1. La3BiO in Pm-3m, (211) surface: r²SCAN+rVV10 surface energy 1.01 J/m²
2. trigonal Hf9N10H2 in P-3m1: r2SCAN density 12.39 g/cm³, energy above competing phases 41 meV/atom, cohesive energy 6.93 eV/atom, states at Fermi level 0.12 per eV per atom